DFT results

crystal	space group	system	functional	result
SrAuAs	P-6m2	+1.2% biaxial strain in the (0001) plane	DFT (PBEsol)	volume per atom 24.8 Å3/atom
In5N2Sb3	Imm2	-	PET-OMAD-S (machine-learned potential)	formation energy per atom 0.13 eV per atom